DFT results

When Na3AsS3 (R3c) is calculated with PET-MAD-S 1.6 (machine-learned potential), the elastic stiffness c44 is 15.24 GPa.

We ran MACE-MPA-0 (machine-learned potential) on Ba2CaTa3O9 (#123) and found that its elastic stiffness c44 is 39.83 GPa.